Calculated properties

Crystal; Symmetry; Case; Theory; Remark; Surface energy γ [J m-2]
In3NiRh2Y3; P-62m; (10-10) surface, 12.8 Å film; PET-OMat-S (machine-learned potential); -; 1.16
Sc3SiSe2; C2/c; (010) surface, 17.2 Å film; HSE06 hybrid DFT; doubtful: it includes the strain energy of another functional's geometry; 1.56
ZnLaSi; P-6m2; (11-20) surface, 10.4 Å film; DFT (PBEsol); -; 1.41
Ta3Zr2Ge4; P2_1/c; (010) surface, 13.9 Å film; HSE12; doubtful: it includes the strain energy of another functional's geometry; 2.33
Zr6AlO; R-3; (11-20) surface, 4.2 Å film; HSE06 hybrid DFT; doubtful: it includes the strain energy of another functional's geometry; 2.01
Sc4GaAlN2; P-6m2; (11-20) surface, 8.0 Å film; HSE06 hybrid DFT; doubtful: it includes the strain energy of another functional's geometry; 1.57
GaBaLiP2; C2/m; (001) surface, 8.3 Å film; HISS+SOC; doubtful: it includes the strain energy of another functional's geometry; 0.53
BiSn2Au6; C2/c; (001) surface, 7.0 Å film; r2SCAN+D3(BJ); doubtful: it includes the strain energy of another functional's geometry; 0.69
Zn2HgSSe2; Imm2; (010) surface, 4.0 Å film; PET-OMat-S (machine-learned potential); -; 0.19
Fe4Pt4Ni; I4/mmm; (100) surface, 8.1 Å film; HSE06 hybrid DFT; doubtful: it includes the strain energy of another functional's geometry; 2.13
SnCu2S3; Imm2; (010) surface, 22.8 Å film; r2SCAN-L; doubtful: it includes the strain energy of another functional's geometry; 0.33
ordered ZnSn0.5Ge0.5As2; I-4; (100) surface, 5.7 Å film; HSEsol; doubtful: it includes the strain energy of another functional's geometry; 0.81